DFT results

Q: What does rev-vdW-DF2 give for the BH₂OC(CH₃)(CHC(CH₃)(O)) adsorbate on Cu(111)?
A: The zero-point energy change on adsorption is -0.1 eV, the net Bader charge on the adsorbate is -0.47 e, the work function change on adsorption (one adsorbate per 0.9 nm²) is -1.06 eV and the highest harmonic wavenumber of the adsorbate is 3104 cm-1.

Task: estimate the rev-vdW-DF2 result for NO adsorbed on the Ni/Si termination of NiSi(111).
Answer: zero-point energy change on adsorption 0.06 eV, net Bader charge on the adsorbate -2.23 e, work function change on adsorption (one adsorbate per 1.16 nm²) 0.12 eV and highest harmonic wavenumber of the adsorbate 715 cm-1

Task: estimate the rev-vdW-DF2 result for Ru(chd)(CO)3 adsorbed on Ru(10-15) (chd: 1,3-cyclohexadiene) (remark: some starts fell apart, so it may be short-lived).
Answer: zero-point energy change on adsorption -0.06 eV, net Bader charge on the adsorbate -1.57 e, work function change on adsorption (one adsorbate per 1.69 nm²) -0.41 eV and highest harmonic wavenumber of the adsorbate 3108 cm-1

Task: estimate the rev-vdW-DF2 result for atomic Cl adsorbed on Si/Ti-terminated Ti5Si3(0001) (remark: the program warned about an electronic state).
Answer: zero-point energy change on adsorption 0.04 eV, net Bader charge on the adsorbate -0.73 e, work function change on adsorption (one adsorbate per 1.44 nm²) -0.01 eV and highest harmonic wavenumber of the adsorbate 214 cm-1

Q: What does rev-vdW-DF2 give for AlF3 adsorbed on Al-terminated Al3Ta(110)?
A: The zero-point energy change on adsorption is 0.01 eV, the net Bader charge on the adsorbate is -0.92 e, the work function change on adsorption (one adsorbate per 1.4 nm²) is 0.51 eV and the highest harmonic wavenumber of the adsorbate is 774 cm-1.

Q: What does rev-vdW-DF2 give for Al(C2H5)2F adsorbed on Al-terminated Al3Ti(110) (remark: some starts fell apart, so it may be short-lived)?
A: The zero-point energy change on adsorption is 0 eV, the net Bader charge on the adsorbate is -0.64 e, the work function change on adsorption (one adsorbate per 1.4 nm²) is 0.07 eV and the highest harmonic wavenumber of the adsorbate is 2995 cm-1.

Task: estimate the rev-vdW-DF2 result for CO₂(ads) on the mixed Mo–Si termination of tetragonal MoSi₂(110).
Answer: zero-point energy change on adsorption -0.01 eV, net Bader charge on the adsorbate -1.90 e, work function change on adsorption (one adsorbate per 1.25 nm²) 0.33 eV and highest harmonic wavenumber of the adsorbate 1395 cm-1

Task: estimate the rev-vdW-DF2 result for Al(C2H5)2Cl adsorbed on Al/Rh-terminated RhAl(110).
Answer: zero-point energy change on adsorption 0.01 eV, net Bader charge on the adsorbate 0.15 e, work function change on adsorption (one adsorbate per 1.01 nm²) -0.30 eV and highest harmonic wavenumber of the adsorbate 2985 cm-1

Q: What does rev-vdW-DF2 give for the SiHCl₃ adsorbate on the Si termination of TiSi(210) (axis convention b < c < a) (remark: some starts fell apart, so it may be short-lived)?
A: The zero-point energy change on adsorption is -0.03 eV, the net Bader charge on the adsorbate is -0.89 e, the work function change on adsorption (one adsorbate per 0.97 nm²) is 0.43 eV and the highest harmonic wavenumber of the adsorbate is 1474 cm-1.

Task: estimate the rev-vdW-DF2 result for CH3NH2 adsorbed on Ni-terminated δ-Ni2Si(100) (axes b < a < c).
Answer: zero-point energy change on adsorption 0.09 eV, net Bader charge on the adsorbate 0.14 e, work function change on adsorption (one adsorbate per 1.05 nm²) -1.05 eV and highest harmonic wavenumber of the adsorbate 3417 cm-1

Task: estimate the rev-vdW-DF2 result for SiBr₂I₂ on Si-terminated tetragonal WSi₂(112) (remark: an adsorbate has partly split; a pose with a barely broken bond is lower; some starts fell apart, so it may be short-lived).
Answer: zero-point energy change on adsorption -0.02 eV, net Bader charge on the adsorbate -0.96 e, work function change on adsorption (one adsorbate per 1.24 nm²) 0.65 eV and highest harmonic wavenumber of the adsorbate 352 cm-1

Q: What does rev-vdW-DF2 give for the cyclo[CH(SiH₃)CHCHCHCH] ring adsorbed on Si-terminated PtSi(011) (b < a < c setting)?
A: The zero-point energy change on adsorption is 0.04 eV, the net Bader charge on the adsorbate is -1.04 e, the work function change on adsorption (one adsorbate per 1.58 nm²) is -0.35 eV and the highest harmonic wavenumber of the adsorbate is 3111 cm-1.

Q: What does rev-vdW-DF2 give for SiH₄ adsorbed on the Si-terminated CoSi₂(111) surface (remark: an adsorbed state has a lower form, perhaps behind a barrier)?
A: The zero-point energy change on adsorption is 0.03 eV, the net Bader charge on the adsorbate is -0.02 e, the work function change on adsorption (one adsorbate per 1.12 nm²) is -0.04 eV and the highest harmonic wavenumber of the adsorbate is 2170 cm-1.

Task: estimate the rev-vdW-DF2 result for Al(acac)Cl2 adsorbed on Al/Ir-terminated IrAl(110) (acac: acetylacetonate) (remark: some starts fell apart, so it may be short-lived).
Answer: zero-point energy change on adsorption 0 eV, net Bader charge on the adsorbate -1.18 e, work function change on adsorption (one adsorbate per 1.79 nm²) -0.19 eV and highest harmonic wavenumber of the adsorbate 3031 cm-1

Task: estimate the rev-vdW-DF2 result for Al(CH3)2Cp adsorbed on Al/Ni-terminated NiAl(110).
Answer: zero-point energy change on adsorption -0.04 eV, net Bader charge on the adsorbate -0.72 e, work function change on adsorption (one adsorbate per 0.94 nm²) -0.60 eV and highest harmonic wavenumber of the adsorbate 3082 cm-1

Q: What does rev-vdW-DF2 give for Al₃Sc(111) slab, Al/Sc-terminated, with adsorbed atomic I?
A: The zero-point energy change on adsorption is 0.01 eV, the net Bader charge on the adsorbate is -0.63 e, the work function change on adsorption (one adsorbate per 1.16 nm²) is 0.05 eV and the highest harmonic wavenumber of the adsorbate is 103 cm-1.